DFT results

r2SCAN gives LaRhIn (space group P-62m) a computed E_gap of 0.00 eV. r2SCAN gives KBaVO4 (space group Pnma) a computed E_gap of 4.41 eV.